DFT results

Task: estimate the DFT (PBEsol) result for intermetallic VWRh10 in No. 44.
Answer: energy of formation -0.22 eV/atom

Task: estimate the GLLB-SC result for magnesium molybdenum oxide (Mg2MoO5) in No. 63 (external pressure of 10 GPa).
Answer: mean electron mass 1.54 m_e